DFT results

| Compound | Case | Functional | Remark | Lattice thermal conductivity at 300 K (1e21 defects/cm³) [W/(m K)] |
|---|---|---|---|---|
| 3C-SiC | Rh_Si center, q = +1, no scattering by free electrons or holes | HSE06 (partly with r2SCAN force constants) + T-matrix and Boltzmann transport | the same calculation in r2SCAN missed its lab check on dopants that give free carriers; the defect's scattering is probably a little low; may not be converged in the phonon mesh; rough, as it's largely extrapolated to long waves; from a small supercell, whose images affect the defect strongly | 77.4 |